formula & space group & system & functional & volume [Å³/atom] \\
\hline
Cs$_{2}$AcLaS$_{4}$ & P2/m & - & DFT-HSE06 & 34 \\
Ti$_{2}$Pb & P6$_{3}$/mmc & - & vdW-DF3-opt2 & 19 \\
In4AlAs3Sb2 & Cm & - & DFT-PBEsol & 29 \\
Cs$_{2}$MoOF$_{5}$ & I4mm & -2.4% (001) biaxial strain & DFT-r2SCAN & 21 \\